Simulation summary

GW (G0W0 from PBE) run on triclinic tellurium monoiodide [P-1] finished: computed smallest direct gap = 1.565 eV [measured: TeI (α, P-1): band gap = 1.3 eV (single crystal, electrical conductivity vs temperature)]
B1WC run on cubic MgBe3Se4 [P-43m], (001) biaxial strain, ε = +3% finished: computed smallest direct gap = 3.287 eV, energy relative to the unstrained cell = 10.40 meV/atom, mean in-plane stress, positive in tension = 2.887 GPa
HSE06 run on thoreaulite (Ta2SnO6) finished: computed smallest direct gap = 3.017 eV
evGW@r²SCAN run on trigonal CuGaP2Se6 [P-31c], same cell size and shape as AgGaP2Se6 finished: computed smallest direct gap = 1.199 eV
B1WC run on α-niobium dioxide finished: computed smallest direct gap = 1.644 eV
HSE06+D3 run on hexagonal krypton [P63/mmc], P = 4 GPa finished: computed smallest direct gap = 9.017 eV, hole mass (harmonic mean over directions) = 1.296 m_e [measured: Kr (solid, Fm-3m) at ambient pressure: band gap = 11.6 eV (single crystal)]
rVV10 run on monoclinic C2H12Ga2N2 [P21/c], P = 4 GPa finished: computed smallest direct gap = 4.449 eV
r²SCAN+rVV10 run on trigonal HfSn4S8Se2 [P3m1] finished: computed smallest direct gap = 1.569 eV
HSE06 run on hexagonal Ga4SiC4 [P63mc], (0001) biaxial strain, ε = +1.5% finished: computed smallest direct gap = 2.715 eV
MS2 run on tetragonal Na2ZnSnTe4 [I-4] finished: computed smallest direct gap = 1.596 eV
PBEsol+U run on orthorhombic ordered TiSi0.5Ge0.5O4 [Pmma] finished: computed smallest direct gap = 1.530 eV
HSE06 run on rhombohedral Al2PbZrO6 [R3] finished: computed smallest direct gap = 4.727 eV, median energy of the optical transitions = 9.171 eV